Simulation summary

When a neutral Cs vacancy (V_Cs) (next to 6 Bi, 2 Cs and 6 Rb) in rhombohedral Cs₃Rb₂AuBi₂ [No. 166] (32-site supercell) is calculated with MS1, the net μ_spin per cell is 0.998 Bohr magnetons and the maximum site-projected spin moment is 0.046 Bohr magnetons.